Simulation summary

CuC4NH3I [P-1] by rev-vdW-DF2 -> heat of formation -0.07 eV per atom
Sc8Si [I4/mmm] by MS-B86bl (remark: doubtful: it includes the strain energy of another functional's geometry) -> heat of formation -0.07 eV per atom
WTe2 [Pmn2_1] by rVV10 -> heat of formation -0.01 eV per atom [measured: formation enthalpy -38 kJ/mol, or -0.131 eV/atom (single crystal, 298.15 K, fluorine combustion calorimetry)]
SrMg4 [I4/m] by MACE-MPA-0 (machine-learned potential) -> heat of formation 0.00 eV per atom
Bi2S2Se [R-3m], 2D sheet, 1 layer by LDA -> heat of formation -0.36 eV per atom
Hf3Se4Te2 [C2/m], 2D sheet, 1 layer by PET-OMat-S (machine-learned potential) (remark: doubtful: it includes the strain energy of another functional's geometry) -> heat of formation -1.17 eV per atom
TiMoN2 [P-3m1] by GGA-PBEsol -> heat of formation -1.21 eV per atom
TaIrRh [P63/mmc] by rMS-RPBEl (remark: doubtful: it includes the strain energy of another functional's geometry) -> heat of formation -0.55 eV per atom
Zn3Hg5Se4Te4 [Cm] by PBEsol+D3(BJ) (remark: doubtful: it includes the strain energy of another functional's geometry) -> heat of formation -0.12 eV per atom
Mg2Hg8SeS7Te2 [C2] by GGA-PBEsol -> heat of formation -0.40 eV per atom
Sc4AlN3 [P6_3/mmc] by r2SCAN+rVV10 -> heat of formation -1.81 eV per atom
Mg12Zn2InGa3 [P-6] by HSE -> heat of formation -0.11 eV per atom